## H-terminated Si(001)-2×1 (except at the reaction site), reaction Si2Cl6(g) → Si2Cl5* + Cl* (dissociative adsorption) at the two atoms of one dimer (bare Si and bare Si), A_cell = 2.36 nm²
transition-state theory on HSE06-D3(BJ)//r2SCAN+rVV10 results
remark: r2SCAN+rVV10 missed its lab check on barriers
log10 of the rate constant of crossing the barrier in s⁻¹ (from the adsorbed state, 800 °C): 11.0
log10 of the rate constant of crossing the barrier in s⁻¹ (from the adsorbed state, 1000 °C): 11.1

## hydroxylated α-Al2O3(0001), with 15.3 bridging OH per nm², band of the O-H stretch of hydrogen-bonded OH bonded to two Al and Mo (the lower in wavenumber of 2 such; one mode per cell) at the reacting site after the step O-H* + MoOCl4 → O-MoOCl3* + HCl, 1.4 nm² cell
r2SCAN+rVV10 results
remark: not checked against measurements; the product may have lower forms
infrared intensity (per cell, field normal to the surface): 2.8 km/mol

## reaction TiCpCl3* → TiCpCl2* + Cl* on Si-terminated TiSi(210) (axes b < c < a)
rev-vdW-DF2 results
remark: this method puts whole depositions too far uphill
reaction energy (each species adsorbed separately): -0.51 eV

## Al (aluminium) [No. 225], Ru-F pair (Ru on Al's site and F off-centre on a vacant Al site), 108-site supercell, pair separation 3.44 Å, lattice-site separation 4.88 Å, 2 common host neighbors, F coordinated by 3 Al
r2SCAN results
remark: this method missed its lab check on indium's pairs in Cu and Ag; may include binding to the vacancy beside F; may not be converged with the k-mesh
binding energy (positive if they attract): 0.107 eV

## β-Si3N4(0001) with 6.0 NH2 and 6.0 NH per nm², band of the antisymmetric deformation of CH3 bonded to Si (4 modes per cell) at the reacting site after the step N-H* + SiMe2(NMe2)2 → N-SiMe2(NMe2)* + HNMe2, 1.5 nm² cell
PBEsol results
remark: not checked against measurements; the product may have lower forms; rough, from few k-points
infrared intensity (per cell, summed over both in-plane directions): 8.2 km/mol

## antipolar Pbca phase of ZrO₂ with Y and Ta substituted on 6.25% and 6.25% of the cation sites, respectively, ε_xx = ε_yy = +2% referred to the polar phase's (001) plane, this phase's own lowest-energy orientation, one SQS realization, Zr₂₈Y₂Ta₂O₆₄
r2SCAN results
remark: not checked against measurements
shortest edge of the pseudocubic cell: 4.972 Å
middle edge of the pseudocubic cell: 5.181 Å
longest edge of the pseudocubic cell: 5.396 Å

## Heusler ScCu₂In
TASK results
remark: not checked against measurements
ballistic conductance per area (across the (001) plane): 0.532 ×10¹⁵ S/m²
ballistic conductance per area (across the (110) plane): 0.542 ×10¹⁵ S/m²
ballistic conductance per area (across the (111) plane): 0.578 ×10¹⁵ S/m²
ballistic conductance per area (mean over all planes): 0.552 ×10¹⁵ S/m²

## V_O in a-Ga-Zn-O (Ga:Zn = 1:1), simulation cell of 162 atoms, sample ID 1
HISS + transition-state theory with r2SCAN prefactors results
remark: a learned potential made the glass; not checked against measurements; the highest saddle's energy is only estimated
log10 of the defect's diffusivity in cm²/s (at 100 °C, Fermi level at the conduction band minimum, with trapping at charge 0): -36.3
log10 of the defect's diffusivity in cm²/s (at 200 °C, Fermi level at the conduction band minimum, with trapping at charge 0): -28.9
log10 of the defect's diffusivity in cm²/s (at 300 °C, Fermi level at the conduction band minimum, with trapping at charge 0): -24.1
log10 of the defect's diffusivity in cm²/s (at 400 °C, Fermi level at the conduction band minimum, with trapping at charge 0): -20.7

## vitreous Ta₃N₅, one H2O molecule, most stable location in one simulation box, center-to-nearest-atom distance in undisturbed glass: 2.33 Å, shortest contact: H···N 2.20 Å
r2SCAN on r2SCAN+rVV10 geometries results
remark: not checked against measurements; a learned potential made the glass; for the intact gas, which may also react with the glass
solution energy (from the free gas, negative if bound): -0.24 eV

## a-SiO₂, surface OH number density = 4.1 per nm², etch step (*O)2SiF2 + HF(g) → (*O)SiF3 + *OH (HF breaking the Si-O back bond; once the site has reacted with 1 HF), four-coordinate silicon site, initial bond distances 1.57 and 1.57 Å to fluorine, 1.61 and 1.61 Å to oxygen, 1.45 nm² cell
RPBE//r2SCAN+rVV10 results
remark: r2SCAN+rVV10 missed its lab check on barriers; one patch of a glass that a learned potential made; one site of one small amorphous model; the surface is metastable, as it has a lower form
activation barrier (from the adsorbed state): 1.47 eV
transition-state energy (relative to the separated reactants): 1.14 eV
reverse barrier: 1.51 eV

## a-In-Ga-Zn-O (In:Ga:Zn = 10:1:1) containing an H_i defect, number of atoms: 177, sample index: 5, Fermi level: CBM, reference: ½H₂
r2SCAN results
remark: a learned potential made the glass; the activation energy is too high, to judge by measurements
lowest formation energy plus long-range migration barrier (charge +1): -0.44 eV

## gaseous Ga(OSiH3), name: (siloxo)gallium
ωB97M-V//ωB97X-D3(BJ) results
Ga 4s share of the orbital emptied by vertical ionization: 61 %
O 2p share of the orbital emptied by vertical ionization: 15 %
Ga 4p share of the orbital emptied by vertical ionization: 13 %
Si 3p share of the orbital emptied by vertical ionization: 4 %
root-mean-square radius of the orbital emptied by vertical ionization: 1.7 Å

## CsCl-type NiAl(110) roughened by 0.75 monolayer of its own atoms on random lattice sites, mean of 2 samples, 93 Å² surface cell
r2SCAN + Boltzmann transport results
remark: this method missed its lab check on pure metals
diffuseness 1 - p of electron scattering (share of drift momentum lost, 0 if specular): 0.755
added resistivity times thickness per surface of a thick film (averaged over current directions): 10.45 μΩ cm nm
added resistivity times thickness per surface of a thick film (current along [001]): 7.78 μΩ cm nm
added resistivity times thickness per surface of a thick film (current along [1-10]): 13.13 μΩ cm nm

## (100)-oriented Cu₂O carrying 5.6 OH/nm² in bridge sites (simulating copper's native oxide) relative to methyl-capped amorphous SiO₂ carrying 2.8 Si-CH₃ and 1.4 residual OH per nm² (simulating SiOCH), initial uptake of bis(ethylcyclopentadienyl)ruthenium after the inhibitor ethanol (100 Pa; a layer with a one-molecule gap in each cell wherever it stays), P_prec = 10 Pa
transition-state theory on optB88-vdW//r2SCAN+rVV10 (no better than guessing on published processes) results
remark: r2SCAN+rVV10 missed its lab check on sticking probabilities; first steps on ideal surfaces, not a film's selectivity; one patch of a glass that a learned potential made; the limits are for a further step that takes 1 s or no time; the slab may have a lower form; this approach missed its lab check on selectivity; uptake on SiOCH is rough; uptake on oxidised Cu is rough
lower limit of log10 of the uptake rate on oxidised Cu over that on SiOCH (150 °C): -1.9
upper limit of log10 of the uptake rate on oxidised Cu over that on SiOCH (150 °C): 1.8

## the reaction CH3C(CH2)NH2* → CH3C(CH2)NH* + H* on Si-terminated NiSi2(111)
rev-vdW-DF2 results
N-H distance in the transition state (breaking bond): 1.49 Å
magnitude of the transition state's imaginary frequency (rigid slab): 909 cm-1
net Bader charge on the adsorbate in the transition state: -0.61 e
zero-point correction to the forward barrier: -0.18 eV

## an isolated pair of neutral Kr and Pb atoms, lowest electronic state found, classical scattering by the repulsive part of the potential, by centre-of-mass energy
scalar-relativistic r2SCAN results
remark: not checked against measurements
momentum-transfer cross section (at 100 eV): 5.63 Å²
momentum-transfer cross section (at 300 eV): 3.53 Å²
momentum-transfer cross section (at 1000 eV): 1.99 Å²
momentum-transfer cross section (at 3000 eV): 1.08 Å²